At the r2SCAN+rVV10 level, a neutral Si atom on As's site in bare GaAs (001) slab with a c(4×4)β surface reconstruction (A = 1.28 nm² per surface cell) shows a mean bond distance from Si in the top atomic layer to neighbouring host atoms of 2.41 Å, a mean length of the Si atom's bonds to the host (in the second atomic layer (a fourfold site next to two anions)) of 2.42 Å, a mean length of the Si atom's bonds to the host (in the second atomic layer (a threefold site next to one anion)) of 2.39 Å, an average silicon–host bond distance in the fourth atomic layer of 2.39 Å, an average Si–host bond length for Si in the sixth atomic layer of 2.38 Å and a mean length of the Si atom's bonds to the host (in the eighth atomic layer) of 2.38 Å.